Simulation summary

formula; symmetry; system; functional; site spin magnetisation (Voronoi-cell integration) [electrons]; s-projected spin magnetization within the atom's PAW sphere [electrons]; p-projected spin magnetization within the atom's PAW sphere [electrons]; d-projected spin magnetization within the atom's PAW sphere [electrons]
monoclinic HfO2; P21/c; Si on Hf's site next to Zr on Hf's site, charge +1, spin 1/2, about C1 symmetry, nucleus: Si with 5 O at 1.70 to 1.89 Å, part of the defect, 2.76 Å from the atom with the most spin; HSE06 hybrid DFT; -0.007; -0.002; -0.004; -0.001
3C-SiC; F-43m; B on C's site next to B on C's site, 3C polytype, charge -1, spin 1/2, about C2v symmetry, nucleus: Si with 2 C at 1.88 Å and 2 B at 1.96 to 1.97 Å, 1.96 Å from the atom with the most spin; HSE06 hybrid DFT; 0.112; -0.001; 0.073; 0.015